Computed values

| formula | space group | system | functional | remark | substitution energy [eV] |
|---|---|---|---|---|---|
| MgCr₅Se₈ | I4̄m2 | vanadium-on-chromium substitution (4-fold site), 1 in 10 | r2SCAN meta-GGA | - | -0.40 |
| MoSi2C3 | P63mc | N substituting for C (next to 3 Mo and 1 Si), 1 in 24 | GGA-PBEsol | - | -1.61 |
| Hg₃SSe₂ | Cm | zinc-on-mercury substitution (next to 1 S and 3 Se), 1 in 18 | GGA-PBEsol | - | -0.89 |
| BiAlO₃ | P4mm | germanium-on-bismuth substitution, 1 in 8 | DFT-LDA | doubtful: it includes the strain energy of another functional's geometry | 1.63 |